DFT results

* RbAu (space group P63/mmc, No. 194): r²SCAN calculated density 5.58 g/cm3, crystal binding energy relative to isolated atoms 2.31 eV/atom; vs experiment: RbAu (CsCl type, Pm-3m): density 6.78 g/cm³
* W2RuSi3 (space group Pma2, No. 28): r²SCAN calculated bandgap 0.00 eV
* NaLiHgGe (space group P21/m), start: HSE06: G₀W₀@HSE06 with spin-orbit coupling G₀W₀ margin of the topological class 0.50 eV, E_inv (G0W0, negative for inverted bands) -0.69 eV, lasting inversion energy E_inv at the G_0W_0 level -0.50 eV
* Ti2Ni3As4 (space group Pm, No. 6): r2SCAN+rVV10 ΔHf -0.64 eV/atom
* Cr3In (space group Immm, No. 71): r²SCAN (remark: the magnetic order is undecided) site magnetic moment (max.) 3.22 μ_B, saturation magnetisation μ_0M_s 0.00 T, absolute DOS spin polarization at EF 0.00 %
* TiGeRuO6 (space group C2221, No. 20): r²SCAN calculated density 5.37 g/cm3, signed distance to the hull of all other phases (positive above) 209 meV atom⁻¹, crystal binding energy relative to isolated atoms 5.45 eV/atom
* NiPd2F6 (space group P21/c, No. 14): r2SCAN+U+rVV10 ΔHf -1.68 eV/atom
* ScV2Ge (space group P42/n, No. 86): r²SCAN magnetic moment 0.00 μB/atom
* SrMg2Ge (space group Cmcm): r²SCAN V/N 25.6 A^3/atom
* Nb2Te5 (space group P21/m, No. 11): r2SCAN+rVV10 ΔHf -0.45 eV/atom
* MgBeSe2 (space group Pmn21, No. 31): r2SCAN+rVV10 calculated density 4.19 g/cm3, signed distance to the hull of all other phases (positive above) 38 meV atom⁻¹, crystal binding energy relative to isolated atoms 3.95 eV/atom
* Sr2Ge2Si (space group Cmmm, No. 65): r²SCAN magnetic moment 0.00 μB/atom
* Ni3AlH (space group Pm-3m, No. 221), (111) slab, spin-unpolarized: r²SCAN surface energy 1.97 J m-2
* CoC (space group P-3m1, No. 164): r2SCAN+rVV10 V/N 9.5 A^3/atom
* ordered Zr0.75Ti0.25B2 (space group P6/mmm, No. 191): r2SCAN, harmonic lowest optical phonon frequency ω_opt(Γ) in r2SCAN (< 0 if imaginary) 143 cm-1, ω_max(Γ) (r2SCAN, no LO-TO splitting) 820 cm-1, minimum r2SCAN phonon frequency at cell-doubling zone-boundary points (negative if imaginary) 75 cm-1, most negative vibrational frequency with the r2SCAN meta-GGA (0 if all frequencies are real) 0 cm-1, highest frequency in the r²SCAN phonon dispersion 820 cm-1, average phonon frequency ⟨ω⟩ calculated with r2SCAN 501 cm-1
* Be4As2S (space group I-4m2, No. 119): HSE06 calculated smallest direct band-gap energy Eg,dir 2.00 eV